Within r²SCAN on HSE06 geometries, V_Ga–S_N in gallium nitride (charge 0, spin 1, about C1 symmetry, nucleus: Ga with 4 N at 1.93 to 1.96 Å, 1.93 Å from the atom with the most spin, the higher in isotropic coupling's size of 2 such) is found to have a quadrupole coupling eQVzz/h of ⁶⁹Ga of 10.1 MHz and a net spin on the atom (in its Voronoi cell) of -0.008 electrons.

the reaction TiI4(g) + 6 SiHCl3(g) → TiSi2(s) + 4 SiCl3I(g) + 6 HCl(g) was studied in rev-vdW-DF2 (remark: this method missed its lab check, putting depositions too far uphill), where its electronic reaction energy equals 4.92 eV, its reaction free energy with each gas at 1 bar (200 °C) equals 3.14 eV, its reaction free energy with each gas at 1 bar (300 °C) equals 2.79 eV and its reaction free energy with each gas at 1 bar (400 °C) equals 2.44 eV.

Within ωB97M-V//ωB97X-D3(BJ), the gas-phase reaction Ru(C2H5)Cp(CO)2 + SiH3OH → Ru(OSiH3)Cp(CO)2 + C2H6 (second reactant: a molecular model of a lone silanol, in its smallest model; surface modeled: silica) is found to have a Eckart tunneling factor at the highest transition state (100 °C) of 1.2, a Eckart tunneling factor at the highest transition state (200 °C) of 1.1, a Eckart tunneling factor at the highest transition state (300 °C) of 1.1 and a Eckart tunneling factor at the highest transition state (400 °C) of 1.

Within r²SCAN+rVV10 on r²SCAN geometries, one impact of a neutral 50 eV Ar atom on bare MgO(100) (incident along the normal, on a line that passes 0.62 Å from O at the top and 1.48 Å from Mg at the top, slab at 0 K) (remark: not checked against measurements; one trajectory, not a mean) is found to have a lasting energy change (of the relaxed slab and whatever left it, at rest, over the untouched slab and the free projectile) of 13.74 eV.

Within r²SCAN+rVV10//rev-vdW-DF2, CH3CH2I on Rh(111) in the presence of preadsorbed Cp (1.9 × 10¹⁴ cm⁻²) (supercell area of 1.57 nm²) (remark: the same calculation in rev-vdW-DF2 missed its lab check on clean surfaces; the slab's lower magnetic state isn't used) is found to have an adsorption energy (negative if bound) of -1.35 eV.

Within r²SCAN+rVV10, the reaction H* + H* → H2(g) (recombinative desorption) at two bonded surface atoms (Ga-H and N-H) on otherwise clean GaN(10-10), one Si in the nearest like top site (not bonded to the site) (1.32 nm² supercell) is found to have a Bader charge of the reacting Ga atom at the transition state of 1.63 e and a Bader charge of the reacting N atom at the transition state of -1.60 e.

A Ga atom (bonded to 4 O; to 5 O without the defect; 3.77 Å from the defect) at interstitial H (charge -1; as H on metal; nearest metals Zn at 1.7 Å, In at 2.0 Å, Ga at 3.0 Å, In at 3.3 Å and Zn at 3.4 Å) in amorphous In-Ga-Zn oxide (In:Ga:Zn = 3:2:1) was studied in r2SCAN (remark: not checked against measurements; a learned potential made the glass; usually not the lowest form at this charge; includes a lasting rearrangement of the glass; without the cell's charged background, about 0.2 eV higher per unit of positive charge; with the core hole its sign may differ), where its initial-state Ga 1s binding-energy shift (relative to its element's mean in the defect-free film) equals -0.09 eV and its initial-state Ga 1s binding-energy shift (relative to the same atom without the defect) equals 0.07 eV.

Si3H8* → SiH3SiHSiH3* + H* on tetragonal MoSi2(112), Si-terminated, 1.8 C6H6 nm⁻² precoverage (supercell area of 1.65 nm²) was studied in harmonic transition-state theory on RPBE//rev-vdW-DF2 (remark: an adsorbed state may be short-lived), where its log10 of the backward rate constant in s⁻¹ (300 °C, per site at unit coverages) equals -0.4.